First-principles data

* Ga₄(O₂)F₁₀ in C2/m: hybrid DFT (HSE06) theoretical electronic band gap 4.5 eV
* Mg₂Hf₂Te₄IBr₃ in P3m1: hybrid DFT (HSE06) (remark: without spin-orbit coupling) theoretical electronic band gap 0.1 eV
* antimony monofluoride (SbF) in R3̄m: vdW-DF-cx theoretical electronic band gap 0.0 eV
* CsBi(CO₃)₂ in P2₁: hybrid DFT (HSE06) theoretical electronic band gap 5.6 eV